Within DD-RSH-CAM, a Va_{O} center in monoclinic magnesium wolframate (Wyckoff site 4g, x = 0.28, y = 0.39, z = 0.06) (remark: further charges may be stable) is found to have a transition level ε(+/2+) measured from the VBM of 3.96 eV, a transition level ε(+/2+) measured down from the CBM of 2.20 eV, a transition level ε(0/+) measured from the VBM of 4.57 eV and a transition level ε(0/+) measured down from the CBM of 1.59 eV.